Calculated properties

Formula, Case, Functional, "Shortest adsorbate–surface O–Ti distance (O of the adsorbate, Ti of the surface) [Å]", z-position of the precursor Ru relative to the top heavy atom of the undisturbed layer [Å], Bader charge of the adsorbate [e]
pristine (100) surface of TiN, "RuO4 adsorbed on a full inhibitor layer of methanesulfonic acid (bound by MeSO3H → CH3SO3* + ½ H2; 5.6 per nm²), less one molecule per cell,, lateral cell area: 1.78 nm²", r2SCAN+rVV10, 1.75, -0.7, -1.44